First-principles data

crystal	symmetry	functional	magnetic moment [μB per atom]
trigonal MnNbP2	#164	PBEsol	0.47